Compound	Symmetry	System	observed	Theory	Result
ilmenite-type ZnSnO3	R-3	-	-	r2SCANh	cell volume per atom 11.3 Å³/atom
C14 ScFe2	P63/mmc, no. 194	-	-	r2SCAN	shear modulus μ 54 GPa; elastic modulus 139 GPa
Sr2Mn3As2O2	I4/mmm, no. 139	-	-	r2SCAN	density 5.45 g/cm^3; energy above the convex hull of competing phases -47 meV per atom; cohesion energy 4.41 eV/atom; total DOS at the Fermi energy 0.27 per eV per atom
CdTe (cadmium telluride)	P4/nmm, no. 129	-	-	r2SCAN+rVV10	computed smallest direct bandgap minus fundamental bandgap of an isolated layer 0.00 eV; depth of the highest occupied state below the vacuum level in an isolated layer 5.72 eV; vacuum level difference across the freestanding monolayer 0.00 eV; computed band gap increase from bulk to freestanding monolayer 0.95 eV; net magnetic moment per unit area of a freestanding monolayer 0 μB per nm²
Li2ScPd	F-43m, no. 216	-	-	PBE	cell volume per atom 16.9 Å³/atom
AgWF8	P21/m	-	-	r2SCAN+U	largest atomic magnetic moment 0.49 μB; magnetization 0.00 T; energy of the lowest non-ferromagnetic order relative to the ferromagnetic state -89.9 meV per magnetic atom
Pb(PF6)F	P-1, no. 2	-	-	LDA	net spin moment 0.00 μ_B/atom
I	P3121	-	I (phase not stated): band gap 1.3 eV (approximate)	PBE	computed band gap E_g 0.00 eV
Cr2O2(BO3)	C2/c, no. 15	-	-	PBE	bulk modulus B_0 204 GPa
rock-salt lanthanum monotelluride	Fm-3m, no. 225	-	-	r2SCAN	net spin moment 0.00 μ_B/atom
CaGeO3 (calcium metagermanate)	R-3, no. 148	-	-	r2SCAN	net spin moment 0.00 μ_B/atom
SrMgAg	Pnma	-	-	PBE	E_form -0.27 eV/atom
AgBe3S4	P-4m2	-	-	r2SCAN+rVV10	density 3.42 g/cm^3; cohesion energy 4.26 eV/atom; total DOS at the Fermi energy 0.21 per eV per atom
HfTaAs	Pnma, no. 62	-	-	r2SCAN	shear modulus μ 94 GPa; elastic modulus 240 GPa
Cs2La2Ti3O10	I4/mmm, no. 139	-	-	r2SCAN	density 5.67 g/cm^3; cohesion energy 6.32 eV/atom
SrRe4Si2	Cmmm, no. 65	nonmagnetic calculation	-	PBE	cell volume per atom 17.8 Å³/atom
NaCuO2	R-3m	-	-	r2SCAN	E_form -1.12 eV/atom
Ni2RhTiO6	R3, no. 146	-	-	r2SCAN	cell volume per atom 9.9 Å³/atom
BiCdO2I	C2/m, no. 12	-	-	r2SCAN+rVV10	cell volume per atom 21.8 Å³/atom
BaS2O7 (barium pyrosulfate)	C2, no. 5	-	-	DD-r2SCANH with spin-orbit coupling	computed band gap E_g 10.53 eV
Li2BeOF2	Cmc21, no. 36	-	-	PBE0	computed direct band gap 8.55 eV; density 2.39 g/cm^3; energy above the convex hull of competing phases 104 meV per atom
FeSnF5	P-1, no. 2	-	-	PBE	net spin moment 0.00 μ_B/atom
CaLaCoO4	P4/mmm, no. 123	-	-	r2SCAN	cell volume per atom 12.1 Å³/atom
BaZn5P4	R3m, no. 160	-	-	r2SCAN+rVV10	cell volume per atom 19.9 Å³/atom